DFT results

According to PBEsol, Ti at the Σ7 (321)[-111] symmetric tilt grain boundary in bcc Mo (one solute atom per 0.93 nm²) (remark: the same calculation in r2SCAN missed its lab check) has a segregation energy from a substitutional site in bulk Mo (negative if bound) (most stable site) of 0.04 eV.

At the r2SCAN level, ruthenium at the coincidence-lattice interface of molybdenum (110) with the titanium-terminated (111) face of TiN (most open Mo site, solute density 1/0.98 nm⁻², coincidence cell 14:13, twist 0.8°, ε(TiN) = 0.2%, -2.7%) (remark: not checked against measurements; an idealized interface, with no sites tried inside the TiN) shows a segregation energy from a substitutional site in bulk Mo (negative if bound) of -0.61 eV.